Computed values

Crystal & Case & Theory & Remark & Transition-state level, with the zero of energy at the separated reactants [eV] & Transition-state energy relative to the adsorbed state [eV] & ΔE$_{TS}$ = E$_{TS}$(with inhibitor) − E$_{TS}$(without inhibitor), best site on each surface [eV] \\
\hline
a-HfO$_2$ (6.7 OH/nm²) & reaction O-H* + HfCp(NMe2)3 → O-Hf(C5H5)(NMe2)2* + HNMe2 (HfCp(NMe2)3 = (cyclopentadienyl)tris(dimethylamido)hafnium) at a full inhibitor layer of octylphosphonic acid (bound by OctPO3H2 + OH* → PC8H17O3* + H* + H2O; 5.0 per nm²), 1.19 nm² cell & ωB97M-V//r2SCAN+rVV10 & not checked against measurements; a structure isn't fully relaxed; from a constrained structure, not a true saddle; one patch of a glass that a learned potential made; the reference layer relaxed to a lower form & 16.64 & 17.37 & 18.45 \\